Simulation summary

PET-MAD-S 1.6 (machine-learned potential) run on Sr3AgIn(001) surface in Cmcm, orthorhombic, 8.5 Å film finished: surface energy σ = 0.5 J m-2
optPBE-vdW run on MnCo4Al5(110) surface in P4/mmm, tetragonal, 8.0 Å film (remark: doubtful: it includes the strain energy of another functional's geometry) finished: surface energy σ = 2.1 J m-2
r²SCAN+SOC run on BaPt4B4 in I4/m, (001) surface, 3.5 Å film (remark: doubtful: it includes the strain energy of another functional's geometry) finished: surface energy σ = 1.1 J m-2
PET-OMat-S (machine-learned potential) run on CoNi3 in R-3m, (10-10) surface, 6.4 Å film finished: surface energy σ = 2.4 J m-2
r²SCAN+D3(BJ)-ATM run on AgCu4(001) surface in C2/m, monoclinic, 4.1 Å film finished: surface energy σ = 2.0 J m-2
PET-OMAD-S (machine-learned potential) run on MoIr5(100) surface in C2/m, monoclinic, 12.2 Å film finished: surface energy σ = 3.1 J m-2
PET-OMat-S (machine-learned potential) run on Ag4TeSe5 in I4/m, (110) surface, 6.2 Å film finished: surface energy σ = 0.3 J m-2
HSE run on C14 Laves phase Mg2Eu(10-10) surface, 10.8 Å film (remark: doubtful: it includes the strain energy of another functional's geometry) finished: surface energy σ = 0.6 J m-2
r²SCAN run on Cu2ZrF8(101) surface in I422, tetragonal, 9.4 Å film finished: surface energy σ = 0.5 J m-2
r²SCAN+SOC run on L12 TiRh3(111) surface, 6.6 Å film finished: surface energy σ = 2.4 J m-2
EAM (force field) run on WPt3Cu2(110) surface in P4/mmm, tetragonal, 5.9 Å film finished: surface energy σ = 2.3 J m-2
BEEF-vdW run on YRh2Ga2(100) surface in P4/nmm, tetragonal, 6.3 Å film (remark: doubtful: it includes the strain energy of another functional's geometry) finished: surface energy σ = 1.3 J m-2